{"compound": "PdPtBi4", "space_group": "P4/mmm", "method": "r²SCAN+rVV10", "density of electronic states at ε_F [per eV per atom]": 0.33}
{"compound": "RhZn₂In", "space_group": "I4̄m2, #119", "method": "r2SCAN meta-GGA", "volume-normalised absorption cross-section of a small spherical particle in water over 400–700 nm [μm²/μm³]": 12, "volume-normalised absorption cross-section of a small spherical particle in water over 700–1350 nm [μm²/μm³]": 6.2}
{"compound": "ytterbium(II) borohydride", "space_group": "P4₂/m, #84", "method": "r2SCAN meta-GGA", "mean atomic volume [Å³/atom]": 8.6}
{"compound": "Fr2GeS4", "space_group": "C2/m", "method": "r²SCAN+rVV10", "average Fr Bader charge [e]": 0.83, "average Ge Bader charge [e]": 1.39, "average S Bader charge [e]": -0.76}
{"compound": "Ca₂Au₂Al₆Si₃", "space_group": "I4mm, #107", "method": "r2SCAN meta-GGA", "Im ε_inter at ħω = 3 eV": 21, "Im ε_inter at ħω = 5 eV": 6.8}
{"compound": "Tl₂ScGaCl₆", "space_group": "R3̄, #148", "method": "HSE06 hybrid DFT", "theoretical energy band gap [eV]": 3.57}
{"compound": "C16H10BrNO2", "space_group": "P-1", "method": "r²SCAN+rVV10", "bulk modulus [GPa]": 11}
{"compound": "Y₃AuIn₃Ge₂", "space_group": "P6̄2m, #189", "method": "r2SCAN meta-GGA", "11 component of the elastic stiffness tensor in Voigt notation [GPa]": 104, "12 component of the elastic stiffness tensor in Voigt notation [GPa]": 70.8, "13 component of the elastic stiffness tensor in Voigt notation [GPa]": 55.0, "33 component of the elastic stiffness tensor in Voigt notation [GPa]": 138, "44 component of the elastic stiffness tensor in Voigt notation [GPa]": 36.6}
{"compound": "NiIr", "space_group": "Pnma", "method": "r2SCAN meta-GGA", "mean atomic volume [Å³/atom]": 12.4}
{"compound": "SrEuZrTiO6", "space_group": "F-43m", "method": "r2SCAN meta-GGA", "average Bader volume of Sr [Å³]": 16.5, "average Bader volume of Eu [Å³]": 17.8, "average Bader volume of Zr [Å³]": 9.5, "average Bader volume of Ti [Å³]": 6.6, "average Bader volume of O [Å³]": 13.3}
{"compound": "Rh₄Si₃Sb", "space_group": "Pm, #6", "method": "r2SCAN meta-GGA", "average Bader volume of Rh [Å³]": 17.1, "average Bader volume of Si [Å³]": 11.7, "average Bader volume of Sb [Å³]": 17.4}
{"compound": "La₈RuZn₂", "space_group": "C2/m, #12", "method": "r2SCAN meta-GGA", "product of resistivity and electron mean free path along the least favourable axis [×10⁻¹⁶ Ω m²]": 24.3}